Calculated properties

r2SCAN predicts that orthorhombic Mg3TeS2 (Cmc21) has a CBM effective mass of 0.24 mₑ.
r2SCAN predicts that SrMn2Bi2 (I4/mmm) (at 0.5 GPa) has a largest local magnetic moment (spin contribution) of 4.335 μB.
PBEsol predicts that rhombohedral MgLiSeI (R3m) has a calculated electronic band gap of 2.9 eV.
HSE12+SOC predicts that orthorhombic RuTaN2 (Pmma) has a calculated electronic band gap of 0.0 eV.